Calculated properties

Within r2SCAN+rVV10, a shorted capacitor of monoclinic (P21/c) Hf0.5Zr0.5O2 (001) between Rh(110) electrodes (8 cation planes thick, ordered alloy, clamped to the polar phase's lattice, twofold axis a along the polar phase's long axis, fcc Rh strained to fit the film, abrupt single-domain model, at the wider of its two interfaces) (remark: not checked against measurements) is found to have a surface density of contacts between the film's Zr and the electrode's Rh of 7.6 per nm², a shortest contact distance between film Zr and electrode Rh atoms of 3.06 Å and an interatomic distance averaged over Zr(film)···Rh(electrode) contacts of 3.24 Å.